formula & symmetry & system & theory & remark & result \\
\hline
hexagonal SrAl2P2 & No. 194 & neutral aluminum self-interstitial, 40-atom cell & DFT (PBEsol) & - & calculated gap between filled and empty levels 0.000 eV \\
cubic La2Hf3O9 & No. 197 & neutral hafnium-site vacancy, 28-atom cell & sX-LDA & - & calculated gap between filled and empty levels 1.560 eV; net spin moment of the cell 4 μB; largest spin moment on one atom 0.859 μB \\
hexagonal Li2Co3NbO8 & No. 186 & tin at the cobalt position, 1 in 6 & DFT (PBEsol) & - & calculated gap between filled and empty levels 0.029 eV \\
tetragonal Ag3AsS4 & No. 121 & phosphorus at the arsenic position, 1 in 5 & optPBE-vdW & - & calculated gap between filled and empty levels 0.331 eV \\
trigonal ordered W0.75Mo0.25S1.25Te0.75 & No. 156 & neutral antisite molybdenum on the tungsten sublattice (site 2 of 3), 36-atom cell & r2SCAN+rVV10 & - & calculated gap between filled and empty levels 0.000 eV \\
triclinic Pb4Cd3SeTe6 & No. 2 & - & DFT (PBEsol) & - & calculated gap between filled and empty levels 0.076 eV \\
monoclinic ScSeS & No. 12 & neutral antisite scandium on the selenium sublattice, 36-atom cell & DFT (PBEsol) & - & calculated gap between filled and empty levels 0.000 eV \\
Si8C7Ge & Amm2 & B substituting for C (site 1 of 4), 1 in 14 & DFT (r2SCAN) & - & calculated gap between filled and empty levels 0.000 eV \\
β-CuCNS & No. 186 & rhodium at the copper position, 5.56% Rh & hybrid DFT (HSE06) & - & calculated gap between filled and empty levels 1.971 eV; net spin moment of the cell 2 μB; largest spin moment on one atom 1.292 μB \\
chalcopyrite ZnSnAs2 & I-42d & V substituting for Zn, 1 in 8 & DFT (PBEsol) & doubtful: the moment doesn't fit the electron count, so bands are partly filled on this k-mesh & calculated gap between filled and empty levels 0.000 eV \\
orthorhombic CaMnOS & No. 36 & neutral manganese self-interstitial, 32-atom cell & DFT (PBEsol) & not the ground state & calculated gap between filled and empty levels 0.049 eV \\
chalcopyrite ZnSiP2 & - & rhodium at the zinc position, 1 in 8 & DD-r2SCANH & - & calculated gap between filled and empty levels 0.000 eV \\
monoclinic Ga6Al2NP7 & No. 8 & - & TM & - & calculated gap between filled and empty levels 0.000 eV \\
Ga3AlNAs3 & Pm & neutral Ga vacancy (site 2 of 3), 32-atom cell & vdW-DF2 & - & calculated gap between filled and empty levels 0.000 eV \\
tetragonal ScPSe & No. 129 & - & hybrid DFT (HSE06) & - & calculated gap between filled and empty levels 0.000 eV \\
CaOBr & - & tellurium at the bromine position in a sheet, 1 in 8 & hybrid DFT (HSE06) & - & calculated gap between filled and empty levels 0.853 eV; net spin moment of the cell 1 μB; largest spin moment on one atom 0.646 μB \\
fergusonite LaNbO4 & No. 15 & ruthenium at the niobium position, 25% Ru & hybrid DFT (HSE06) & - & calculated gap between filled and empty levels 1.856 eV; net spin moment of the cell 1 μB; largest spin moment on one atom 0.555 μB \\
MgAg2TiS4 & I-4 & As substituting for S, 1 in 16 & HISS & - & calculated gap between filled and empty levels 1.178 eV; net spin moment of the cell 1 μB; largest spin moment on one atom 0.357 μB \\
monoclinic CaGe2O5 & - & gallium at the germanium position (6-fold site), 1 in 8 & PBEsol+D3 & - & calculated gap between filled and empty levels 0.000 eV \\
orthorhombic In7N2PAs4 & No. 44 & - & HSEsol & - & calculated gap between filled and empty levels 0.046 eV \\
triclinic TeSeF & No. 2 & - & PBEsol+D3(BJ) & - & calculated gap between filled and empty levels 0.000 eV \\
rhombohedral ordered Mg0.125Zn0.875O & No. 160 & gallium at the zinc position (site 1 of 7), 1 in 21 & r2SCAN+D3(BJ)-ATM & - & calculated gap between filled and empty levels 0.000 eV \\
monoclinic Ga5N2PAs2 & No. 8 & neutral nitrogen-site vacancy (site 1 of 2), 30-atom cell & hybrid DFT (HSE06) & - & calculated gap between filled and empty levels 0.000 eV \\
tetragonal Ba2Zr2O5 & No. 123 & strontium at the barium position (8-fold site), 1 in 8 & M06-SX & doubtful: the k-points may have missed a band edge, or a crossing of bands & calculated gap between filled and empty levels 0.129 eV \\